Computed values

- bare Cu(110), reaction Ti(NMe2)4 → Ti(NMe2)3* + NMe2* (dissociative adsorption), 1.08 nm² cell: r2SCAN+rVV10 (remark: a structure isn't fully relaxed; crowded by its periodic images) Bader charge of reacting Cu (TS) 0.10 e, Bader charge of reacting Ti (TS) 1.86 e, Bader charge of reacting N (TS) -1.16 e